First-principles data

formula  space group  case  functional  remark  result  experiment
WMo3Se12  P-1, triclinic  -  LDA  -  electronic density of states near the Fermi level (within about 0.4 eV) 0.470 states/eV per atom  -
ZnCdSi2As4  I-4, tetragonal  -  TASK  -  harmonic mean of the directional hole effective masses 0.249 m_e  -
PtBaSO6  P312, trigonal  -  evGW@r2SCAN  -  computed energy gap 4.95 eV  -
CrVO4-type aluminium orthophosphate  -  -  GGA-PBEsol  -  wavenumber of the lowest-lying optical phonon at the Brillouin zone centre (negative if imaginary) 220.4 cm^-1; directionally averaged lattice thermal conductivity κ_L at room temperature 17.43 W/(m K); isotopically pure lattice thermal conductivity κ_pure at room temperature, averaged over x, y and z 17.45 W/(m K)  -
HfSnO4  Pmmm  -  HSE06+BSE  -  refractive index at 589 nm including excitonic effects 2.064  -
Mo4WTa  P-3m1, trigonal  -  GAM  -  electronic density of states near the Fermi level (within about 0.2 eV) 0.416 states/eV per atom  -
AlPtSr2  Amm2, orthorhombic  -  HSE  -  computed energy gap 0.00 eV  -
Sn4Mn4In3Li  I4mm, tetragonal  -  MACE-MPA-0 (machine-learned potential)  -  K_0 43 GPa  -
RhAu2Zn3  P4/mmm  on the lattice of RhNi2Zn3  HSE  -  computed energy gap 0.00 eV  -
CoPt3Si8  Pm-3m  -  PET-OMAD-S (machine-learned potential)  -  atomic volume 14.9 A^3/atom  -
K3H2F  Immm, orthorhombic  4.5 GPa  r2SCAN+D3(BJ)  -  ε_s 5.0  -
InAgAt4  I-4, tetragonal  -  PET-MAD-S 1.6 (machine-learned potential)  -  wavenumber of the lowest-lying optical phonon at the Brillouin zone centre (negative if imaginary) 26.07 cm^-1  -
ZnMg3Se4  Amm2, orthorhombic  biaxial ε_∥ = -2%, (010) plane  GGA-PBEsol  -  atomic volume 25.9 A^3/atom  -
Mo6WCo  C2/m, monoclinic  -  rev-vdW-DF2  not the ground state  magnetic moment per atom 0.22 μB per atom  -
rutile magnesium difluoride  P42/mnm, tetragonal  -  HSE06@PBE  -  computed E_g^dir 9.342 eV  optical gap 11.8 eV (single crystal, approximate one-photon absorption edge)
Ga3Rh2Ni  P4/mmm, tetragonal  -  HSE  without LO-TO splitting  highest optical phonon frequency at Γ 253 cm^-1  -